Simulation summary

* Ti vacancy in a stack of monoclinic HfO2(010) between TiN(001) electrodes, within the electrode, d = 4.2 Å from interface 1, site with 6 N bonds, 9.4×10¹³ cm^-2: HSE06 hybrid DFT (remark: one site in one model; only its sign was checked against measurements) shift of the metal/oxide barrier for electrons (positive toward higher effective work function) -0.01 eV
* B_i in a supercell of m-HfO<sub>2</sub>(001) between Ti<sub>3</sub>AlC(001) electrode slabs, 7.5×10¹³ cm⁻² in the outer plane of the electrode at interface 1: r2SCAN meta-GGA (remark: one site in one model; only its sign was checked against measurements) shift of the metal/oxide barrier for electrons (positive toward higher effective work function) 0.09 eV
* Al-for-Hf substitution in the W(110)/a-HfO<sub>2</sub>/W(110) stack (excess O: 6.2 nm⁻²), distance to the outermost electrode plane 3.1 Å, interface 1, in am-HfO<sub>2</sub>, coordination 7 O, sheet density 8.8×10¹³ cm⁻²: LAK (remark: one site in one model; includes a wider rearrangement of the stack; only its sign was checked against measurements) shift of the metal/oxide barrier for electrons (positive toward higher effective work function) 0.15 eV
* Al on Hf's site in a stack of orthorhombic Hf0.5Zr0.5O2 between TiN(111) electrodes with 5.6 more O per nm², 3.1 Å from the electrode's outer plane at interface 1, in the orthorhombic Hf0.5Zr0.5O2, at a site bonded to 7 O, 6.3×10¹³ per cm²: HSE06 hybrid DFT (remark: one site in one model; run without spin; only its sign was checked against measurements) shift of the metal/oxide barrier for electrons (positive toward higher effective work function) 0.18 eV
* aluminum on hafnium's site in a stack of monoclinic HfO<sub>2</sub>(010) sandwiched between Mo(110) electrodes, 2.9 Å from the outermost electrode layer at interface 1, site with 1 Mo + 5 O nearest neighbours, areal density 9.4×10¹³ cm⁻²: r2SCAN meta-GGA (remark: one site in one model; includes another atom's leaving its site; only its sign was checked against measurements) shift of the metal/oxide barrier for electrons (positive toward higher effective work function) -0.03 eV
* N-for-O substitution in the TiN(001)/a-ZrO<sub>2</sub>/TiN(001) stack (excess O: 5.2 nm⁻²), 2.0 Å from the outermost electrode layer at interface 1, site with 1 Ti + 2 Zr nearest neighbours, areal density 8.6×10¹³ cm⁻²: r2SCAN meta-GGA (remark: one site in one model; only its sign was checked against measurements) shift of the metal/oxide barrier for electrons (positive toward higher effective work function) 0.11 eV
* O interstitial in an Pt(111)/amorphous SiO<sub>2</sub>/Pt(111) stack, 1.0 Å from the outermost atomic plane of the electrode at interface 2, 9.9×10¹³ cm⁻²: DFT (PBEsol) (remark: one site in one model; only its sign was checked against measurements) shift of the metal/oxide barrier for electrons (positive toward higher effective work function) 0.08 eV
* N on O's site in a stack of amorphous SiO<sub>2</sub> between W(110) electrodes with 1.8 more O per nm², 1.3 Å from the outermost electrode layer at interface 1, site with 1 Si + 2 W nearest neighbours, areal density 8.8×10¹³ cm⁻²: HSE06 hybrid DFT (remark: one site in one model; only its sign was checked against measurements) shift of the metal/oxide barrier for electrons (positive toward higher effective work function) 0.00 eV
* oxygen vacancy in Pt(111)/amorphous Al<sub>2</sub>O<sub>3</sub>/Pt(111) capacitor stack, 2.3 Å from the outermost electrode layer at interface 1, site with 2 Al + 1 Pt nearest neighbours, areal density 9.9×10¹³ cm⁻²: HSE06 hybrid DFT (remark: one site in one model; only metastable here; run without spin; only its sign was checked against measurements) shift of the metal/oxide barrier for electrons (positive toward higher effective work function) -0.25 eV
* substitutional F on the O site in the W(001)/orthorhombic Hf<sub>0.5</sub>Zr<sub>0.5</sub>O<sub>2</sub>/W(001) stack, 2.1 Å from the outermost electrode layer at interface 1, site with 2 Hf + 1 W nearest neighbours, areal density 7.5×10¹³ cm⁻²: LAK (remark: one site in one model; only its sign was checked against measurements) shift of the metal/oxide barrier for electrons (positive toward higher effective work function) -0.07 eV
* interstitial Cl in a stack of amorphous SiO<sub>2</sub> between Mo(110) electrodes with 1.8 more O per nm², 1.9 Å from the outermost atomic plane of the electrode at interface 1, 8.9×10¹³ cm⁻²: HSE06 hybrid DFT (remark: one site in one model; only its sign was checked against measurements) shift of the metal/oxide barrier for electrons (positive toward higher effective work function) 0.03 eV
* H_O in the Pt(111)/a-HfO<sub>2</sub>/Pt(111) stack, 1.9 Å from the outermost electrode layer at interface 1, site with 2 Hf + 1 Pt nearest neighbours, areal density 9.9×10¹³ cm⁻²: r2SCAN meta-GGA (remark: one site in one model; the defect moves or rebonds away from this site; includes a wider rearrangement of the stack; only its sign was checked against measurements) shift of the metal/oxide barrier for electrons (positive toward higher effective work function) -0.23 eV
* Ru vacancy in a stack of amorphous Al2O3 between Ru(0001) electrodes, at interface 1 in the electrode's terminating plane, bound to 1 O + 9 Ru, defect density 10.5×10¹³ per cm²: r2SCAN meta-GGA (remark: one site in one model; includes a wider rearrangement of the stack; only its sign was checked against measurements) shift of the metal/oxide barrier for electrons (positive toward higher effective work function) -0.07 eV
* O_i in a stack of amorphous Al<sub>2</sub>O<sub>3</sub> between Mo(110) electrodes at 6.2 excess O per square nanometre, 1.1 Å from the outermost atomic plane of the electrode at interface 2, 8.9×10¹³ cm⁻²: r2SCAN meta-GGA (remark: one site in one model; only its sign was checked against measurements) shift of the metal/oxide barrier for electrons (positive toward higher effective work function) 0.42 eV
* N on O's site in a stack of amorphous SiO<sub>2</sub> between Ru(0001) electrodes with 1.1 more O per nm², 1.2 Å from the outermost electrode layer at interface 1, site with 1 Ru + 1 Si nearest neighbours, areal density 10.5×10¹³ cm⁻²: LAK (remark: one site in one model; the defect moves or rebonds away from this site; only its sign was checked against measurements) shift of the metal/oxide barrier for electrons (positive toward higher effective work function) -0.23 eV
* N vacancy in a stack of amorphous SiO<sub>2</sub> sandwiched between TaN(001) electrodes, with an excess of 4.0 O per nm², within the electrode, d = 4.4 Å from interface 1, site with 6 Ta bonds, 8.0×10¹³ cm^-2: LAK (remark: one site in one model; only its sign was checked against measurements) shift of the metal/oxide barrier for electrons (positive toward higher effective work function) -0.16 eV